Simulation summary

| Formula | Symmetry | System | Functional | Remark | Result | measured |
|---|---|---|---|---|---|---|
| NiSi2 | Pnnm | - | r2SCAN | - | heat of formation -0.15 eV/atom | NiSi2 (CaF2 type, Fm-3m): formation enthalpy -20.7 kcal/mol |
| rhombohedral TlAgMnSnCl₆ | R3 | using the TlAgMnSnBr₆ cell parameters | WC | - | net magnetization 0.50 μB per atom | - |
| monoclinic Na₂Bi₂O₂SSe | Cm | - | M06-SX | doubtful: it includes the strain energy of another functional's geometry | ΔE relative to the P4mm configuration -0.637 meV per atom | - |
| tetragonal NbIr₂Al₃ | P4/mmm | - | r2SCAN | - | volume 14.5 Å³/atom | - |